With DFT (LDA), we obtain for Y2PS in P4/mmm (remark: doubtful) a mixing enthalpy with respect to Fm-3m YS and Fm-3m YP of -54.88 meV/atom.